Computed values

With PBEsol on HSE06 geometries, we obtain for C on N's site in wurtzite AlN [P63mc] (charge 0, spin 1/2, about Cs symmetry, nucleus: Al with 4 N at 1.89 to 1.92 Å, 4.79 Å from the atom with the most spin) (remark: the isotropic part lacks core polarization) a ²⁷Al isotropic hyperfine coupling constant of 5.39 MHz and a ²⁷Al dipolar hyperfine coupling b (A∥ = a_iso + 2b) of 1.68 MHz.
Calculations on the vacancy–Si complex (V_Al–Si_Al) in alpha-aluminium oxide [R-3c] (charge +1, spin 3/2, about C3 symmetry, nucleus: Al with 6 O at 1.85 to 1.96 Å, 4.0 Å from the atom with the most spin, mean of 3 alike) with r²SCAN on HSE06 geometries (remark: the ground state is unsure; the isotropic part lacks core polarization) yield a ²⁷Al isotropic hyperfine coupling constant of 1.37 MHz and a ²⁷Al dipolar hyperfine coupling b (A∥ = a_iso + 2b) of 0.70 MHz.